Calculations on an isolated sheet of HgPF6Br [#1] (layer number N = 1) with vdW-DF3-opt2 (remark: doubtful) yield an electron affinity χ of 7.80 eV.

With DFT (LDA), we obtain for Cs2NiCl5(100) surface [#107] (slab thickness = 18.0 Å) an electron affinity χ of 5.76 eV.

With HISS+SOC, we obtain for K2MgGeS4(100) surface [#5] (slab thickness = 10.6 Å) an electron affinity χ of 2.72 eV.

Calculations on InGaP2(11-20) surface [#166] (slab thickness = 4.0 Å) with DFT (PBEsol) yield an electron affinity χ of 4.34 eV.

With hybrid DFT (HSE06), we obtain for Cs5CuBi2(11-20) surface [#166] (slab thickness = 6.4 Å) an electron affinity χ of 1.32 eV.

With r2SCAN+D3(BJ)-ATM, we obtain for ScBi2S4Cl(010) surface [#12] (slab thickness = 5.9 Å) an electron affinity χ of 4.57 eV.

Calculations on La2ZnCrO6(11-20) surface [#148] (slab thickness = 8.3 Å) with DFT (r2SCAN) yield an electron affinity χ of 4.71 eV.

Calculations on Li2CaAg2As2(10-11) surface [#166] (slab thickness = 11.2 Å) with DFT (r2SCAN) yield an electron affinity χ of 3.23 eV.

With DFT (PBEsol), we obtain for the (100) surface of GeSc2Te4 [I-4m2] (5.8 Å film) an electron affinity χ of 4.28 eV.

Calculations on a thin (100)-oriented layer of SrZn2As2 (roughly 8 angstroms thick, using the ordered phase's crystallographic axes, outermost arsenic atoms replaced by phosphorus) with DFT (LDA) yield an electron affinity χ of 3.20 eV.

With WC, we obtain for the (001) surface of LaIn3Bi2 [C2/c] (4.6 Å film) an electron affinity χ of 3.95 eV.

With DFT (LDA), we obtain for a tellurium atom occupying a selenium lattice site (site 1 of 3) in a sheet of Hf2SSe3 (substitution level 1/18) an electron affinity χ of 5.29 eV.

With hybrid DFT (HSE06), we obtain for the (001) surface of B-Ta2O5 [C2/c] (10.7 Å film) an electron affinity χ of 5.12 eV. Experimentally, Ta2O5 (phase not stated) has an electron affinity of 3.3 eV.

With DFT (LDA), we obtain for In2Ga2AlAs5(100) surface [#119] (slab thickness = 6.2 Å) an electron affinity χ of 4.88 eV.

Calculations on RbZnP(11-20) surface [#187] (slab thickness = 10.1 Å) with SG4 yield an electron affinity χ of 2.05 eV.

With DFT (LDA), we obtain for a (001) film of CaO2 (about 14 Å thick, with Sr for the outermost Ca) an electron affinity χ of 1.56 eV.